First-principles data

molybdenum oxide dibromide (C2/m, no. 12)
functional: r²SCAN+rVV10
minimum first-shell distance around O: 1.884 Å
maximum first-shell bond length around oxygen: 1.884 Å

Sr2CoN2O8 (C2/m)
functional: DFT-r2SCAN
minimum first-shell distance around O: 1.327 Å
maximum first-shell bond length around oxygen: 1.427 Å